Calculated properties

When ZnY8Te4S3 (space group R-3m) is calculated with HSE06 hybrid DFT, the calculated band gap Eg is 0.00 eV. When Ba2Ag2TeSeF2 (space group P4mm) is calculated with r2SCAN meta-GGA, the C11 is 93.0 GPa, the C12 is 26.2 GPa, the C13 is 39.3 GPa, the C33 is 55.1 GPa, the C44 is 25.3 GPa and the C66 is 18.2 GPa.